Ag₇Cd₆ in R3̄m | r2SCAN+rVV10 | elongation of the Wulff shape 1.04 | Wulff shape flatness 1 | average surface energy γ_avg of the Wulff particle 1.01 J/m2 | 5 nm particle formation energy 0.144 eV per atom | equilibrium crystal shape (ECS) sphericity Ψ 0.98
HfTaC₂ in R3̄m | r²SCAN | elongation of the Wulff shape 1 | Wulff shape flatness 1 | dominant facet family's share of the equilibrium crystal shape (ECS) area 100 % | average surface energy γ_avg of the Wulff particle 1.75 J/m2 | 5 nm particle formation energy -0.740 eV per atom | equilibrium crystal shape (ECS) sphericity Ψ 0.81
Ag₂HgF₅ in C2/c | r²SCAN | elongation of the Wulff shape 1.11 | Wulff shape flatness 1.43 | dominant facet family's share of the equilibrium crystal shape (ECS) area 50 % | average surface energy γ_avg of the Wulff particle 0.307 J/m2 | 5 nm particle formation energy -1.330 eV per atom | equilibrium crystal shape (ECS) sphericity Ψ 0.87
Ti2NiAl3 in P63/mmc | r²SCAN | elongation of the Wulff shape 1.17 | Wulff shape flatness 1 | dominant facet family's share of the equilibrium crystal shape (ECS) area 29 % | average surface energy γ_avg of the Wulff particle 1.938 J/m2 | 5 nm particle formation energy -0.323 eV per atom | equilibrium crystal shape (ECS) sphericity Ψ 0.97
Y3NiAl3Ge2 in P-62m | r²SCAN | elongation of the Wulff shape 1.27 | Wulff shape flatness 1 | dominant facet family's share of the equilibrium crystal shape (ECS) area 49 % | average surface energy γ_avg of the Wulff particle 1.24 J/m2 | 5 nm particle formation energy -0.619 eV per atom | equilibrium crystal shape (ECS) sphericity Ψ 0.95
W₃Si₄ in I4/mmm | r²SCAN | elongation of the Wulff shape 1.08 | Wulff shape flatness 1 | dominant facet family's share of the equilibrium crystal shape (ECS) area 28 % | average surface energy γ_avg of the Wulff particle 2.57 J/m2 | 5 nm particle formation energy 0.006 eV per atom | equilibrium crystal shape (ECS) sphericity Ψ 0.96
Ca2GaReO6 in P21/c | r²SCAN | elongation of the Wulff shape 1.08 | Wulff shape flatness 1.02 | dominant facet family's share of the equilibrium crystal shape (ECS) area 33 % | average surface energy γ_avg of the Wulff particle 1.091 J/m2 | 5 nm particle formation energy -2.371 eV per atom | equilibrium crystal shape (ECS) sphericity Ψ 0.92
ErZr3Ir2 in Pmc21 | r²SCAN | elongation of the Wulff shape 1.01 | Wulff shape flatness 1.09 | dominant facet family's share of the equilibrium crystal shape (ECS) area 19.8 % | average surface energy γ_avg of the Wulff particle 1.71 J/m2 | 5 nm particle formation energy -0.524 eV per atom | equilibrium crystal shape (ECS) sphericity Ψ 0.96
Bi₂InO₆ in P321 | r²SCAN | elongation of the Wulff shape 1 | Wulff shape flatness 1.26 | dominant facet family's share of the equilibrium crystal shape (ECS) area 47 % | average surface energy γ_avg of the Wulff particle 0.801 J/m2 | 5 nm particle formation energy -1.096 eV per atom | equilibrium crystal shape (ECS) sphericity Ψ 0.94
Ba₃Ru₂O₇ in I4/mmm | r²SCAN | elongation of the Wulff shape 1 | Wulff shape flatness 1.99 | dominant facet family's share of the equilibrium crystal shape (ECS) area 51 % | average surface energy γ_avg of the Wulff particle 0.71 J/m2 | 5 nm particle formation energy -2.099 eV per atom | area fraction of {001} facets in the Wulff shape 51 %
La₂CoIrO₆ in P2₁/c | r²SCAN | elongation of the Wulff shape 1.05 | Wulff shape flatness 1.02 | average surface energy γ_avg of the Wulff particle 1.352 J/m2 | 5 nm particle formation energy -2.275 eV per atom | equilibrium crystal shape (ECS) sphericity Ψ 0.95
V2GaC in P63/mmc | r²SCAN | elongation of the Wulff shape 1.25 | Wulff shape flatness 1 | dominant facet family's share of the equilibrium crystal shape (ECS) area 48 % | average surface energy γ_avg of the Wulff particle 2.309 J/m2 | 5 nm particle formation energy -0.365 eV per atom | equilibrium crystal shape (ECS) sphericity Ψ 0.92
ZrNiSi in Pnma | r²SCAN | elongation of the Wulff shape 1.05 | Wulff shape flatness 1.05 | dominant facet family's share of the equilibrium crystal shape (ECS) area 22 % | average surface energy γ_avg of the Wulff particle 2.18 J/m2 | 5 nm particle formation energy -0.681 eV per atom | equilibrium crystal shape (ECS) sphericity Ψ 0.95
Sc₂PdAl in P4/mmm | r²SCAN | elongation of the Wulff shape 1 | Wulff shape flatness 1.056 | average surface energy γ_avg of the Wulff particle 1.40 J/m2 | 5 nm particle formation energy -0.490 eV per atom | equilibrium crystal shape (ECS) sphericity Ψ 0.95
Mn₂FeAl₃ in P4/mmm | r²SCAN | elongation of the Wulff shape 1.07 | Wulff shape flatness 1 | average surface energy γ_avg of the Wulff particle 1.649 J/m2 | 5 nm particle formation energy -0.106 eV per atom | equilibrium crystal shape (ECS) sphericity Ψ 0.91
La₈P₄Se₃ in C2/m | r2SCAN+rVV10 | elongation of the Wulff shape 1 | Wulff shape flatness 1 | average surface energy γ_avg of the Wulff particle 0.78 J/m2 | 5 nm particle formation energy -1.694 eV per atom
Nb₂W₅ in R3̄m | r²SCAN | elongation of the Wulff shape 1.01 | Wulff shape flatness 1 | dominant facet family's share of the equilibrium crystal shape (ECS) area 35.7 % | average surface energy γ_avg of the Wulff particle 3.33 J/m2 | 5 nm particle formation energy 0.374 eV per atom | equilibrium crystal shape (ECS) sphericity Ψ 0.95
Pd₄AuIn in C2/m | r2SCAN+rVV10 | elongation of the Wulff shape 1.01 | Wulff shape flatness 1.05 | average surface energy γ_avg of the Wulff particle 1.67 J/m2 | 5 nm particle formation energy -0.149 eV per atom | equilibrium crystal shape (ECS) sphericity Ψ 0.93
infinite-layer LaNiO₂ | r²SCAN | elongation of the Wulff shape 1 | Wulff shape flatness 1.29 | dominant facet family's share of the equilibrium crystal shape (ECS) area 36 % | average surface energy γ_avg of the Wulff particle 1.19 J/m2 | 5 nm particle formation energy -2.329 eV per atom | equilibrium crystal shape (ECS) sphericity Ψ 0.95
Mn₃Ni₉Ga₄ in P4/mmm | r²SCAN | elongation of the Wulff shape 1 | Wulff shape flatness 1.03 | average surface energy γ_avg of the Wulff particle 1.813 J/m2 | 5 nm particle formation energy -0.181 eV per atom | equilibrium crystal shape (ECS) sphericity Ψ 0.92
FeZn2 in Cmcm | r²SCAN | elongation of the Wulff shape 1.07 | Wulff shape flatness 1.15 | dominant facet family's share of the equilibrium crystal shape (ECS) area 25 % | average surface energy γ_avg of the Wulff particle 1.359 J/m2 | 5 nm particle formation energy 0.122 eV per atom | equilibrium crystal shape (ECS) sphericity Ψ 0.93
MnNi4 in I4/m | r²SCAN | elongation of the Wulff shape 1.01 | Wulff shape flatness 1 | average surface energy γ_avg of the Wulff particle 2.15 J/m2 | 5 nm particle formation energy 0.081 eV per atom | equilibrium crystal shape (ECS) sphericity Ψ 0.94
Ca₃Cu₃Ga₈ in Immm | r2SCAN+rVV10 | elongation of the Wulff shape 1.04 | Wulff shape flatness 1.002 | dominant facet family's share of the equilibrium crystal shape (ECS) area 33 % | average surface energy γ_avg of the Wulff particle 1.19 J/m2 | 5 nm particle formation energy -0.260 eV per atom | equilibrium crystal shape (ECS) sphericity Ψ 0.96
Sr₂ZnS₃ in Pnma | r2SCAN+rVV10 | elongation of the Wulff shape 1.04 | Wulff shape flatness 1.04 | dominant facet family's share of the equilibrium crystal shape (ECS) area 28 % | average surface energy γ_avg of the Wulff particle 0.71 J/m2 | 5 nm particle formation energy -1.823 eV per atom | equilibrium crystal shape (ECS) sphericity Ψ 0.924